{"compound": "HfZrO4", "space_group": "P21", "system": "tantalum replacing hafnium, ordered alloy", "method": "r2SCAN", "nearest-neighbor Ta-O distance (charge state 0) [Å]": 2.00, "off-centre displacement of the Ta atom at charge 0 [Å]": 0.03, "nearest-neighbor Ta-O distance (charge state -1) [Å]": 2.08, "off-centre displacement of the Ta atom at charge -1 [Å]": 0.06, "nearest-neighbor Ta-O distance (charge state -2) [Å]": 2.05, "off-centre displacement of the Ta atom at charge -2 [Å]": 0.51}